Computed values

r2SCAN+rVV10 gives the band of the symmetric Si-O stretch of O bonded to C and Si (mixed with the skeletal bend at Si bonded to C and three O; one mode per cell) at the reacting site after the step O-H* + Si(nPr)(OMe)3 → O-Si(nPr)(OMe)2* + MeOH on α-cristobalite SiO2(101) slab bearing 4.9 single silanols (≡Si-OH) per square nanometer of surface (in-plane cell area of 1.6 nm²) (remark: the product may have lower forms) a mean length of the stretching bonds of 1.644 Å, a Cartesian force constant between the bond's two atoms (along the bond) of 23.3 eV/Å² and a share of the named motion in the band of 36 %.